Calculated properties

PBEsol gives the (0001)/(111)-oriented Ru(hcp)/Rh(fcc) interface (bottom-up layer order, up to 0.3% applied strain, close-packed rows parallel) (remark: the same calculation in r2SCAN missed its lab check; an idealized interface) a work of adhesion between bottom Ru and top Rh of 5.50 J m⁻².

r2SCAN gives a peroxide O-O dimer (self-trapped holes, defect charge +2) in amorphous Ga-Zn-O (1:5 Ga:Zn) (charge +2, as a peroxide ion, with O bonded to Zn at 1.99 Å, Zn at 2.07 Å, Zn at 2.08 Å, and O bonded to Zn at 2.08 Å, Zn at 2.13 Å, Zn at 2.16 Å) (remark: a learned potential made the glass; the holes would rather be in the valence band) a length of the O-O bond of 1.512 Å, a highest local vibrational mode frequency of the defect (harmonic, frozen host) of 775 cm^-1 and a mean q_Bader of that O of -0.71 e.